{"compound": "reaction Si2H6* → 2 SiH3* on Si-terminated CoSi2(111) precovered with 2.7 Me-amd per nm²", "system": "1.49 nm² cell, Me-amd: N,N'-dimethylacetamidinate", "method": "rev-vdW-DF2", "remark": "this method missed its lab check on clean surfaces' barriers; the layer has a lower arrangement that the search missed; the layer rearranges into a lower form than its reference; no saddle, and the path may rise further", "height of the proposed path's energy maximum above the individually adsorbed products [eV]": 2.64}